First-principles data

According to HLE17, rhombohedral CrF₆Y (R-3, no. 148) has a net moment of 0.38 μB/atom.